At the HSE06 hybrid DFT level, CuGeIrS₄ (space group Imma, no. 74) shows a calculated Eg^dir of 1.42 eV, a bandgap calculated with spin–orbit coupling (SOC) of 1.38 eV and a calculated minimum direct band gap with spin-orbit coupling of 1.43 eV.
At the HSE06 hybrid DFT level, Fe₂VO₃(PO₄) (space group Cm, no. 8) shows a calculated Eg^dir of 1.90 eV.
At the HSE06 hybrid DFT level, ZnRuTeO6 (space group P42nm) shows a calculated Eg^dir of 2.33 eV.
According to r²SCAN+U+rVV10, SrCo₂Cl₆ (space group C2/c, no. 15) has a calculated Eg^dir of 3.38 eV.